DFT results

| formula | symmetry | theory | mean electron mass [electron masses] |
|---|---|---|---|
| BiSbS$_{3}$ | C2/m | rev-vdW-DF2 | 0.22 |
| ZrHf$_{3}$Se$_{8}$ | R-3m | v2-sregTM | 0.41 |